| Crystal | Space group | Method | ΔEf [eV/atom] |
|---|---|---|---|
| monoclinic Ba2Cd2SbAs2 | C2/m, monoclinic | r²SCAN+rVV10 | -0.94 |
| Cu4CdIn | F-43m | DFT-r2SCAN | -0.02 |
| rhombohedral K2Si3O7 | R-3m, rhombohedral | DFT-r2SCAN | -2.74 |
| tetragonal BiSb2O4I | P4/mmm, tetragonal | DFT-r2SCAN | -1.16 |